Na₄BaSi₂Se₆ in C2, #5 | r2SCAN+rVV10 | energy separation between the two highest valence bands 0.22 eV
K₂SrCl₄ in Pbam, #55 | r2SCAN+rVV10 | energy separation between the two highest valence bands 0.00 eV
KSbSe2 in P-1 | r2SCAN+rVV10 | energy separation between the two highest valence bands 0.03 eV
Cu₄(NH₃)(CN₂)₂ in P6₃mc, #186 | r²SCAN | energy separation between the two highest valence bands 0.00 eV